A full inhibitor layer of butanethiol (bound by BuSH → C4H9S* + H*, opening a bond of the surface) on Si0.5Ge0.5(100), with OH on each dimer's Si and H on its Ge, on alternate sides of the row (1.22 nm² cell, 1.6 molecules per nm²) was studied in r²SCAN+rVV10 (remark: this method missed its lab check on layers' densities and losses; one more molecule would fit; this layer may not form), where its mean reaction energy per molecule equals -0.96 eV.

Within r²SCAN+rVV10, a full inhibitor layer of hexanethiol (bound by HexSH → C6H13S* + ½ H2) on bare (110) face of molybdenum (1.54 nm² cell, 5.9 molecules per nm²) (remark: this method missed its lab check on layers' densities and losses) is found to have a mean reaction energy per molecule of -2.90 eV.

A full inhibitor layer of (dimethylamino)dimethyl(3,3,3-trifluoropropyl)silane (bound by SiMe2(C2H4CF3)(NMe2) → SiC6H13NF3* + CH3*) on bare W(110) (1.48 nm² cell, 1.3 molecules per nm²) was studied in RPBE//r²SCAN+rVV10 (remark: r2SCAN+rVV10 missed its lab check on layers' densities and losses; this form may be reached only by further steps), where its mean reaction energy per molecule equals -0.17 eV.

Within rev-vdW-DF2//r²SCAN+rVV10, a full inhibitor layer of p-toluidine (bound by toluidine → C7H8N* + ½ H2) on TiN (100), bare (1.78 nm² cell, 5.6 molecules per nm²) (remark: r2SCAN+rVV10 missed its lab check on layers' densities and losses) is found to have a mean reaction energy per molecule of -0.90 eV.

A full inhibitor layer of pyridine (bound by pyridine → C5H4N* + ½ H2) on bare cubic-phase TaN(100) with a distortion (1.54 nm² cell, 5.2 molecules per nm²) was studied in optB88-vdW//r²SCAN+rVV10 (remark: r2SCAN+rVV10 missed its lab check on layers' densities and losses; its electronic state is in doubt; r2SCAN+rVV10's magnetism here may be an artefact), where its mean reaction energy per molecule equals -1.81 eV.

A full inhibitor layer of CF3C2H4SH (bound by CF3C2H4SH + OH* → C3H4SF3* + H2O) on a-HfO₂ with a surface OH coverage of 6.7 per nm² (1.19 nm² cell, 3.3 molecules per nm²) was studied in rev-vdW-DF2//r²SCAN+rVV10 (remark: r2SCAN+rVV10 missed its lab check on layers' densities and losses; one patch of a glass that a learned potential made), where its mean reaction energy per molecule equals -0.09 eV.

A full inhibitor layer of diethyl disulfide (bound by Et2S2 → 2 C2H5S*) on bare (111) face of copper (1.48 nm² cell, 2.7 molecules per nm²) was studied in optB88-vdW//r²SCAN+rVV10 (remark: r2SCAN+rVV10 missed its lab check on layers' densities and losses), where its mean reaction energy per molecule equals -2.40 eV.

Within optB88-vdW//r²SCAN+rVV10, a full inhibitor layer of butanethiol (bound by BuSH → C4H9S* + ½ H2) on bare Ru(10-10) (0.92 nm² cell, 6.5 molecules per nm²) (remark: r2SCAN+rVV10 missed its lab check on layers' densities and losses; its electronic state is in doubt) is found to have a mean reaction energy per molecule of -2.09 eV.